Within r²SCAN, RuCuAl₄ [#12] is found to have a cell length a of 8.885 Å, a lattice parameter b of 3.170 Å, a lattice parameter c of 6.285 Å, a density ρ of 5.461 g/cm^3, a mean NN distance of 2.581 Å and a β (conventional cell) of 110.6 °. In the lab, Y2C (R-3m) shows a = 3.617, c = 17.96 Å (anti-CdCl2 type). yttrium hypocarbide electride [#166] was studied in r²SCAN, where its cell length a equals 3.620 Å, its lattice parameter c equals 18.36 Å, its density ρ equals 4.537 g/cm^3, its mean NN distance equals 2.487 Å, its shortest bond length from C to its first coordination sphere equals 2.487 Å and its distance from carbon to the furthest atom in its first coordination sphere equals 2.487 Å. Within GGA-PBEsol, Cd₂Zn₃S₃Se₂ [#160] (under uniaxial strain of +2.4% in the [0001] direction) is found to have a cell length a of 3.966 Å, a lattice parameter c of 50.44 Å, a density ρ of 4.894 g/cm^3, a mean NN distance of 2.403 Å, a shortest bond length from Zn to its first coordination sphere of 2.327 Å and a distance from zinc to the furthest atom in its first coordination sphere of 2.463 Å. Within GGA-PBEsol, CsRbNaYCl₆ [#216] is found to have a cell length a of 10.61 Å, a density ρ of 3.020 g/cm^3, a mean NN distance of 2.840 Å, a shortest bond length from Rb to its first coordination sphere of 3.751 Å and a distance from rubidium to the furthest atom in its first coordination sphere of 3.751 Å. In experiments on O2 (solid) at ambient pressure, the density is 1.512 g/cm³ (30 K). Within rev-vdW-DF2, epsilon-oxygen (6 GPa) is found to have a cell length a of 7.777 Å, a lattice parameter b of 5.632 Å, a lattice parameter c of 3.867 Å and a density ρ of 2.763 g/cm^3. Within HSE06+D3, C₂I₄O₂Pt₂ [#15] (2 GPa) is found to have a cell length a of 10.11 Å, a lattice parameter b of 8.797 Å, a lattice parameter c of 12.39 Å, a density ρ of 6.142 g/cm^3, a mean NN distance of 1.868 Å and a shortest bond length from C to its first coordination sphere of 1.137 Å. Within r²SCAN, La₃Pt₃InGaSn [#6] is found to have a cell length a of 7.544 Å, a lattice parameter b of 4.190 Å, a lattice parameter c of 7.592 Å, a density ρ of 10.39 g/cm^3, a mean NN distance of 2.887 Å and a β (conventional cell) of 119.6 °. LaSc₃O₆ [#44] (under biaxial strain of +0.5% in the (010) plane) was studied in r²SCAN, where its cell length a equals 5.741 Å, its lattice parameter b equals 7.978 Å, its lattice parameter c equals 5.527 Å, its density ρ equals 4.851 g/cm^3, its mean NN distance equals 2.101 Å and its shortest bond length from O to its first coordination sphere equals 2.085 Å.